| crystal | case | functional | remark | result |
|---|---|---|---|---|
| interstitial H in amorphous InGaZnO4 of low density (5.24 g/cm³) | mean over samples, Fermi level at the conduction band minimum, against ½H2 | HSE06 (relaxed in HSE06) | a learned potential made the glass; the activation energy is too high, to judge by measurements | formation plus migration energy for long-range diffusion, from the lowest-energy site, charge state +1 0.44 eV |
| indium zinc oxide (amorphous, 1 In per 5 Zn) | O atom (neighbours Zn at 1.90 Å (which has 4 O), Zn at 1.93 Å (4 O), Zn at 2.05 Å (4 O), In at 2.30 Å (5 O); 2.5 Å from the defect) at interstitial H (charge 0; as H on metal; nearest metals Zn at 1.8 Å, In at 2.0 Å, Zn at 2.8 Å, Zn at 2.9 Å and Zn at 3.0 Å) | LAK on r2SCAN geometries | a learned potential made the glass; the structure isn't a minimum in HSE06; this form is never the stable one in HSE06 | ¹⁷O isotropic hyperfine coupling constant -30.9 MHz; ¹⁷O hyperfine coupling Axx (smallest-magnitude principal value) -18.4 MHz; principal ¹⁷O hyperfine coupling constant of intermediate magnitude -18.5 MHz; ¹⁷O HFC tensor principal value of greatest magnitude -55.7 MHz |